- PtS (#84), [100], [001] shear strain component = +0.75%: HSE06 hybrid DFT calculated band gap 1.26 eV; vs experiment: unstrained PtS (P42/mmc): band gap 0.64 eV (thermal gap)
- Hf3MnCo2 (#164): DFT (PBEsol) calculated band gap 0.00 eV